DFT results

hexagonal BaAg$_2$ (space group P6/mmm) by PBEsol+SOC -> D(E) averaged from about 0.2 eV below to about 0.2 eV above E$_F$ 0.412 states/eV per atom, Fermi velocity averaged over the Fermi surface 5.938 10⁵ m/s